1. gas-phase dissociative ionization e⁻ + ZrCl3(OtBu) → ZrCl3 + OtBu⁺ (rearranged) + 2 e⁻: PBE0-D3(BJ)//ωB97X-D3(BJ) (remark: not checked against measurements) thermochemical threshold at 0 K 10.93 eV